Ag6Pb6Au2BiSb [Amm2] by r2SCAN (remark: doubtful: the cell and its end members may not have kept one structure) → mixing enthalpy with respect to Pmm2 Ag<sub>3</sub>Pb<sub>3</sub>AuSb and Pmm2 Ag<sub>3</sub>Pb<sub>3</sub>AuBi 0.259 meV/atom